DFT results

HSE06 ΔSCF on r2SCAN+rVV10 geometries predicts that a surface Hf atom (bonded to 6 O, and to O of the adsorbate; 1.9 Å below the adsorbate-free surface's top heavy atom) beside the adsorbed product of the step O-Ta(NMe2)4* + H2O → O-Ta(NMe2)3(OH)* + HNMe2 (earlier: Ta(NMe2)5 binds at O-H and loses NMe2 as HNMe2) on hydroxylated monoclinic HfO2(-111), with 2.3 terminal OH and 2.3 bridging OH per nm² (coverage 0.76 per nm²) (remark: its lab check passed, but had no case like this; its calibration, in a metal, may not carry over; the product may have lower forms; less sure for a transition metal in a compound) has a Hf 4f7/2 binding energy (referenced to the vacuum level of the adsorbate-free surface, calibrated to one measured line) of 21.31 eV.